Computed values

Calculations on H⁺ fragment ion production via e⁻ + CH$_2$FO → HCOF + H⁺ + 2e⁻ in the gas phase (parent molecule: fluoromethoxy radical) with CCSD(T)//ωB97X-D3(BJ) (remark: not checked against measurements) yield a thermochemical threshold energy at 0 K of 13.96 eV.
With rev-vdW-DF2//r2SCAN+rVV10, we obtain for the reaction In* + 3 F* + Ga(NMe2)3(g) → In vacancy + InF2(NMe2)(g) + GaF(NMe2)2(g) at a top In atom (originally bonded to 3 O and 3 F) on fluorinated (111) surface of cubic bixbyite In$_2$O$_3$, 3.4 F atoms/nm² (1.78 nm² slab cell) (remark: r2SCAN+rVV10 missed its lab check on which materials etch) an overall reaction energy per atom removed of 5.15 eV.
With PBEsol, we obtain for interstitial Cl in CoSi2 (space group Fm-3m) (remark: not checked against measurements; a host atom left its site as it relaxed; may depend on the cell's size) a formation energy relative to that of Cl's most stable site (extreme Co-rich limit, where a native defect costs no energy) of 2.50 eV, a formation energy relative to that of Cl's most stable site (extreme Si-rich limit, where a native defect costs no energy) of 3.22 eV and a formation energy relative to that of Cl's most stable site (chemical potentials midway between their two extremes) of 2.80 eV.
With r2SCAN+rVV10, we obtain for a freestanding (100)-oriented HfO$_2$ thin film 6 cation layers thick, cut from the ferroelectric orthorhombic Pca2_1 phase (P ∥ c, 3 H$_2$O(ads) per face, 25 Å² cell) (remark: this method missed its lab check) a surface energy (mean of both faces, relative to the crystal and free H2O at 0 K) of -0.57 J/m2 and an energy change from the bare film (per H2O taken up, negative if favorable) of -1.344 eV.
Calculations on Cu/W(110) (single adatom, 1.5% biaxial tensile strain) with PBEsol (remark: not checked against measurements) yield a hopping diffusion barrier in the easiest direction of 0.341 eV.
Calculations on Hf_In near the a-Al$_2$O$_3$/a-In$_3$GaZn$_2$O$_8$ interface (z = 2.4 Å into amorphous In$_3$GaZn$_2$O$_8$, with z = 0 at interface 1) with HSE06 (remark: one site in one model; shallow levels aren't counted) yield a stable charge across the gap of amorphous In3GaZn2O8 of 1 e.
Calculations on adsorbed SiH on the Ni/Si-terminated (111) surface of NiSi (slab cell with a surface area of 1.16 nm²) with rev-vdW-DF2 (remark: lies above a mixture of thinner and denser layers in rev-vdW-DF2) yield a work function (3.5 per nm²) of 4.53 eV, a mean Bader charge per adsorbate (3.5 per nm²) of 0.03 e, a work function (5.2 per nm²) of 4.62 eV and a mean Bader charge per adsorbate (5.2 per nm²) of 0.08 e.
Calculations on one H2O molecule on free-standing pristine hexagonal bilayer SiO2 (at the transition state for passing through) with HSE06-D3(BJ) on r2SCAN+rVV10 geometries yield a calculated gap between the filled and empty levels at Γ (in a periodic sheet of 84 atoms) of 6.88 eV.
Calculations on gaseous GeEt2⁻ (doublet, anion of: diethylgermanium) with ωB97X-D3(BJ) yield a Hirshfeld charge on the Ge atom of -0.33 e, a Hirshfeld charge on each ethyl ligand of -0.33 e, a Hirshfeld spin population on the Ge atom of 0.81 and a Hirshfeld spin population on each ethyl ligand of 0.09.
Calculations on the gas-phase reaction CH2CHCCH → CHCCCH + H2 with r2SCAN+rVV10//PBE0-D3(BJ) (remark: not checked against measurements) yield a reaction enthalpy at 298 K of 175.5 kJ/mol.
Calculations on acetone adsorbed on a-Al$_2$O$_3$ slab with 7.2 surface OH per nm² (in-plane cell area 1.11 nm²) with transition-state theory on HSE06-D3(BJ)//r2SCAN+rVV10 (remark: not checked against measurements; includes a surface proton's move; one patch of a glass that a learned potential made; the slab has a lower form) yield a Arrhenius activation energy of molecular desorption (250 °C) of 0.99 eV, a log10 of the rate constant of molecular desorption in s⁻¹ (150 °C) of 6.2, a log10 of the rate constant of molecular desorption in s⁻¹ (250 °C) of 8.5, a log10 of the rate constant of molecular desorption in s⁻¹ (350 °C) of 10.0 and a log10 of the rate constant of molecular desorption in s⁻¹ (450 °C) of 11.0.
Calculations on Ge-S bond breaking by H$_3$PO$_4$(aq) in GeS$_2$ modeled as a GeH$_2$(OH)-SGeH$_3$ cluster (reactants plus 3 explicit H2O, etchant conc. 1 M, direct non-adduct route) with ωB97M-V/SMD//B3LYP-D4 (remark: this method missed its lab check) yield a gas-phase electronic part of the Gibbs energy barrier at 25 °C of -50.9 kJ/mol, a continuum solvation part of the Gibbs energy barrier at 25 °C of 82.5 kJ/mol, a zero-point part of the Gibbs energy barrier at 25 °C of -3.3 kJ/mol, a thermal enthalpy part of the Gibbs energy barrier at 25 °C of -2.4 kJ/mol and an entropic (-TΔS) part of the Gibbs energy barrier at 25 °C of 60.4 kJ/mol.